crystal & symmetry & functional & shear modulus [GPa] & Young's modulus of elasticity [GPa] \\
\hline
PdAuSb₂ & P3̄m1 & DFT-r2SCAN & 20 & 56 \\
Li₁₃Ag₃ & Pm3̄m & DFT-r2SCAN & 7 & 19 \\
Nb₂S₉ & P1̄ & r²SCAN+rVV10 & 12 & 29 \\
TmGaO₃ & Pnma & DFT-r2SCAN & 98 & 254 \\
YAu3 & Pmmn & DFT-r2SCAN & 28 & 78 \\
LaMnSbO6 & P312 & DFT-r2SCAN & 61 & 161 \\
MgP₄O₆Cl₁₀ & P1̄ & r²SCAN+rVV10 & 5 & 12 \\
Sc4BSe3 & Cmmm & DFT-r2SCAN & 63 & 153 \\
BaCu₂GeS₄ & P3₁21 & r²SCAN+rVV10 & 34 & 88 \\
Bi₂GeSe₄ & R3m & r²SCAN+rVV10 & 22 & 54 \\
BaAu₂O₄ & I4₁/a & r²SCAN+U & 34 & 92 \\
Y2InGe2 & P4/mbm & DFT-r2SCAN & 36 & 92 \\